Computed values

At the r2SCAN+rVV10 level, a polar o-phase (Pca21) ZrO$_{2}$ (101) film with 8 layers of metal ions and vacuum on both sides (polar c axis, 1 O²⁻ moved from the negative face to the positive face per 1×2 surface supercell of 74 Å²) (remark: not checked against measurements) shows a surface stress component parallel to the 5.06 Å lattice vector (positive = tensile) of -1.17 N/m, a surface stress perpendicular to the 5.06 Å cell edge (tensile positive) of 3.94 N/m and a magnitude of the surface shear stress along the 5.06 Å cell edge of 0.60 N/m.
At the r2SCAN+rVV10 level, a polar o-phase (Pca21) Hf$_{0.5}$Zr$_{0.5}$O$_{2}$ (110) film with 8 layers of metal ions and vacuum on both sides (polar c axis, layer-by-layer Hf/Zr ordering, 4 adsorbed H$_{2}$O per face per 37 Å² surface unit cell) (remark: not checked against measurements) shows a surface stress component parallel to the 5.06 Å lattice vector (positive = tensile) of -0.63 N/m, a surface stress perpendicular to the 5.06 Å cell edge (tensile positive) of -0.31 N/m and a magnitude of the surface shear stress along the 5.06 Å cell edge of 0.00 N/m.